{"compound": "ordinary-density a-SiO2 from a bond-switching model, with one extra In atom", "system": "defect charge +2, energetically preferred site of each cell, arithmetic mean over cells", "method": "DFT-r2SCAN", "remark": "this method missed its lab check; the glass is a bond-switching model", "first-neighbour distance of the In atom [Å]": 2.25}
{"compound": "hexagonal Al1 N1", "space_group": "P63mc", "system": "In_Al at an a-type edge threading dislocation, Burgers vector 1/3⟨11-20⟩, line along [0001], glide plane (1-100), core structure: 4 ring, one defect per 10.0 Å of line", "method": "DFT-r2SCAN", "nearest-neighbor distance of In in bulk, q = 0 [Å]": 2.09, "Löwdin charge of In in the bulk, charge state 0 [e]": 0.98, "relaxation volume Ω_rel in the bulk for charge state 0 [Å3]": 8.9}
{"compound": "cubic Al", "space_group": "Fm-3m", "system": "In substituting for Al at the unstable stacking fault for 1/6[11-2] slip on (111)", "method": "DFT-r2SCAN", "distance between indium and its closest atom, for In on the site nearest the fault plane [Å]": 2.861, "distance between In and its closest neighboring atom, far from the fault [Å]": 2.889, "relaxation volume at a bulk-like site far from the fault plane [Å3]": 9.6}
{"compound": "single In impurity atom in fluorosilicate glass (FSG) (SiOF) with 7% F", "system": "defect charge +1, energetically preferred site of each cell, arithmetic mean over cells", "method": "DFT-r2SCAN", "remark": "this method missed its lab check; the glass is a bond-switching model", "first-neighbour distance of the In atom [Å]": 2.73}
{"compound": "cubic W", "space_group": "Im-3m", "system": "In solute substituting for W at the screw dislocation with Burgers vector 1/2⟨111⟩, b = 1/2⟨111⟩, ξ ∥ ⟨111⟩, defect repeated periodically every 8.2 Å along the line", "method": "DFT-PBEsol", "shortest interatomic distance to In in the bulk crystal [Å]": 2.79, "Löwdin charge of In in the bulk [e]": -0.75}